Computed values

In substituting for C in Ge5C [I-4m2] (1 in 5) was studied in DFT (LDA), where its DOS near E_F (about ±0.4 eV) equals 0.132 states/eV per atom.
Within DFT-PBEsol, a Si_Al center in Al1 Co1 [P2₁3] (dopant: Si, 6.25%) is found to have a DOS near E_F (about ±0.4 eV) of 0.882 states/eV per atom.
Within DFT-PBEsol, a Vac_Ta⁰ center in Mo1 Ru1 Ta1 W1 [F-43m] (32 atoms per supercell) is found to have a DOS near E_F (about ±0.4 eV) of 0.575 states/eV per atom.
Lu3 S4 Sc1 [Pm-3m] was studied in PW91, where its DOS near E_F (about ±0.4 eV) equals 0.484 states/eV per atom.
Within r2SCAN+rVV10, TaNbVN3 [P-6] (remark: doubtful) is found to have a DOS near E_F (about ±0.4 eV) of 0.194 states/eV per atom.
Within DFT-PBE, C1 Hf6 N5 [P-3m1] is found to have a DOS near E_F (about ±0.4 eV) of 0.266 states/eV per atom.
A Si_Ga center in Al1 Au1 Ga1 [I-4m2] (+4.5% biaxial strain in the (001) plane, 1/8 doping) was studied in DFT-PBEsol, where its DOS near E_F (about ±0.4 eV) equals 0.293 states/eV per atom.
Within PBE+D3(BJ), 1T-PtSe₂ [P-3m1] (with +2.4% equibiaxial strain applied parallel to (0001)) is found to have a DOS near E_F (about ±0.4 eV) of 0.271 states/eV per atom.
A Ni_Si⁰ center (4-fold site) in Co1 Ni1 Si4 [R-3m] (24 atoms per supercell) was studied in DFT-PBE, where its DOS near E_F (about ±0.4 eV) equals 0.384 states/eV per atom.
A S_Se⁰ center (site 2 of 3) in Pt1 S1 Se3 Zr1 [P3m1] (24 atoms per supercell) was studied in rev-vdW-DF2, where its DOS near E_F (about ±0.4 eV) equals 0.145 states/eV per atom.
Within DFT-PBEsol, O8 Ti3 W1 [Cmmm] (remark: doubtful) is found to have a DOS near E_F (about ±0.4 eV) of 0.486 states/eV per atom.
Within DFT-PBEsol, a Pb_Ag center in Ag2 Mn1 O4 Si1 [P-3m1] (+3% biaxial strain in the (0001) plane (indexed on the ordered cell), 12.5% Pb doping) is found to have a DOS near E_F (about ±0.4 eV) of 0.232 states/eV per atom, a degree of spin polarisation around E_F of -63.13 %, a total spin magnetic moment of the cell of 10.75 Bohr magnetons and a largest local magnetic moment (spin contribution) of 2.567 Bohr magnetons.
Within WC, Ge1 Si3 Ti4 [Pmmm] is found to have a DOS near E_F (about ±0.4 eV) of 0.619 states/eV per atom.
A C_N center (next to 1 Nb and 3 Ti) in N2 Nb1 Ti1 [P3m1] (dopant: C, 5.56%) was studied in DFT-PBE, where its DOS near E_F (about ±0.4 eV) equals 0.533 states/eV per atom.
Within optB88-vdW, a Pd_Ru center in Al2 Ni1 Ru1 [P4/mmm] (dopant: Pd, 12.5%) is found to have a DOS near E_F (about ±0.4 eV) of 0.312 states/eV per atom.
Within DFT (r2SCAN), a Bi_V center (site 2 of 2) in O8 Ti1 V3 [C2/m] (sublattice concentration 1/9) is found to have a DOS near E_F (about ±0.4 eV) of 0.258 states/eV per atom, a degree of spin polarisation around E_F of 98.90 %, a total spin magnetic moment of the cell of 7 Bohr magnetons and a largest local magnetic moment (spin contribution) of 0.867 Bohr magnetons.